DFT results

formula  space group  case  theory  remark  formation energy E_f [eV]
BiSb3Se3Te3  Pm  Bi_i (q = 0) defect, 40-atom supercell, referenced to the pure elements  revPBE+D3(BJ)  doubtful: it includes the strain energy of another functional's geometry  1.87
SnGeSSe3  P3m1  neutral Se vacancy (site 3 of 3), 24-atom cell, from the pure elements  PET-MAD-S 1.6+D3(BJ) (machine-learned potential)  -  0.92